In₂SnTe in I-42d by PBEsol-1/2 -> PBEsol-1/2 band gap indirectness (E_dir − E_g) 0.00 eV
β-Ga2Se3 in Cc by PBEsol-1/2 -> PBEsol-1/2 band gap indirectness (E_dir − E_g) 0.00 eV
CaZrTi₂O₇ in P-1 by PBEsol-1/2 -> PBEsol-1/2 band gap indirectness (E_dir − E_g) 0.05 eV
LiGe2N3 in Cmc21 by PBEsol-1/2 -> PBEsol-1/2 band gap indirectness (E_dir − E_g) 0.02 eV
wurtzite-derived Zn₃WN₄ by PBEsol-1/2 -> PBEsol-1/2 band gap indirectness (E_dir − E_g) 0.16 eV
Mg4CdSe5 in P3m1 by PBEsol-1/2 -> PBEsol-1/2 band gap indirectness (E_dir − E_g) 0.00 eV
Bi₁₂SnO₂₀ in I23 by PBEsol-1/2 -> PBEsol-1/2 band gap indirectness (E_dir − E_g) 0.31 eV